Crystal  Symmetry  Functional  Elastic stiffness c13 [GPa]  Elastic stiffness c33 [GPa]  Elastic stiffness c44 [GPa]  Polycrystalline Poisson's ratio ν (Hill average)  Polycrystalline longitudinal elastic wave velocity v$_{l}$ [km s⁻¹]  Polycrystalline shear wave velocity [km s⁻¹]
ZrHfZn  I4mm, No. 107  HSE  88.05  149.3  105.8  0.256  4.579  2.624